DFT results

nickel monoaluminide in Pm-3m, Si_Al–O_Ni pair with O off-center, CsCl type structure, 108-site supercell, 4.56 Å apart, on lattice sites 4.75 Å apart, sharing no host neighbours, O beside 4 Al and 1 Ni
functional: r²SCAN
nearest O–Al separation: 1.96 angstrom
off-center displacement of O: 1.17 angstrom